DFT results

PBEsol gives hexagonal PdIrGe (space group P63/mmc, no. 194) a heat of formation of -0.12 eV/atom. WC predicts that Hf2GeSn (space group P3m1) (remark: doubtful: it includes the strain energy of another functional's geometry) has a heat of formation of 0.27 eV/atom. PBE+D3(BJ) gives orthorhombic Ti2N2FBr (space group Pmm2, no. 25) a heat of formation of -1.84 eV/atom. PBEsol predicts that tetragonal Ru2Si3 (space group P-4c2) has a heat of formation of -0.67 eV/atom.